Simulation summary

Crystal, Symmetry, Method, Result, measured
Ba2O6Os, P-3m1, PBEsol, computed Eg (direct) 1.302 eV, -
Al2CTi6, P4/mmm, HSE06, elastic stiffness coefficient c33 214.0 GPa; elastic stiffness coefficient c44 101.8 GPa; VRH Poisson's ratio 0.235; polycrystalline longitudinal elastic wave velocity vl 7.920 km/s; polycrystalline shear wave velocity 4.659 km/s; Debye temperature (elastic) 619.7 K, -
BeZn3Hg2S5Se, Cm, r2SCAN, formation energy -0.70 eV atom⁻¹, -
CdS, P42/mnm, DD-r²SCANH+SOC, computed Eg (direct) 2.870 eV, CdS (P63mc): band gap 2.53 eV (298 K)